According to optB88-vdW, the (001) Au$_{5}$Sn$_{4}$ surface (I4/m) (film 8.1 angstroms in thickness) has a calculated energy gap of 0.00 eV.

According to HSE06, the neutral oxygen self-interstitial (O$_{i}$) in Ra$_{2}$CaPtO$_{6}$ (Fm$\bar{3}$m) (supercell size: 40 atoms) has a density of states within about 0.4 eV of the Fermi energy of 0.380 states/eV per atom.

According to PBEsol, BeTlBr$_{3}$ (C2/m) has a directional harmonic mean hole mass ⟨1/m$_{h}$*⟩⁻¹ of 1.469 m_0, an isotropic shear modulus μ (Hill approximation) of 5.82 GPa, a Hill-averaged Young's modulus of 14.91 GPa, a Poisson's ratio (Voigt–Reuss–Hill average) of 0.281 and a longitudinal wave speed c$_{L}$ in a polycrystal of 1.898 km s⁻¹.

According to MS2, the (10$\bar{1}$1) MgCu$_{2}$Se$_{2}$ surface (R$\bar{3}$m) (film 10.0 angstroms in thickness) has an ionization potential (IP) of 4.91 eV.

At the HSE06 level, the (001) Hf$_{2}$TiO$_{6}$ surface (P4$_{2}$/mnm) (film 18.7 angstroms in thickness) shows an ionization potential (IP) of 5.63 eV.

According to r2SCAN, a hafnium-for-niobium substitution (Hf$_{Nb}$) in NbAu$_{2}$ (P6/mmm) (1 out of 9) has a density of states within about 0.4 eV of the Fermi energy of 0.335 states/eV per atom.

According to HSE12, the (110) AuZn$_{2}$Ga surface (P4/mmm) (film 12.3 angstroms in thickness) has a density of states within about 0.2 eV of the Fermi energy of 0.200 states/eV per atom.

According to vdW-DF-cx, La substituting for Ca (next to 3 Ag, 6 P and 3 Zn) in Ca3Ag2Zn2P4 (P-3m1) (1 in 9) has a density of states within about 0.4 eV of the Fermi energy of 0.213 states/eV per atom.

At the r2SCAN level, TaNb7N8 (P-6m2) shows a density of states within about 0.4 eV of the Fermi energy of 0.184 states/eV per atom and a ΔE$_{mix}$ vs. P63/mmc NbN and P63/mmc TaN of -1.877 meV atom⁻¹.

According to optPBE-vdW, a lithium-for-copper substitution (Li$_{Cu}$) in TiPt$_{2}$Cu (P4/mmm) (1 out of 8) has a density of states within about 0.4 eV of the Fermi energy of 0.499 states/eV per atom.

According to PET-OMat-S (machine-learned potential), a neutral Ga interstitial in Ga6NAs4Sb (Cm) (36-atom cell, from the pure elements) has a defect formation energy of 0.25 eV.

At the DSH level, Li4CuCl5 (R3m) (remark: doubtful: the k-mesh, or the interpolation on it, may be too coarse) shows a calculated largest gap near E$_{F}$ of 6.946 eV and a calculated E$_{gap}$ (HOMO-LUMO) of 6.946 eV.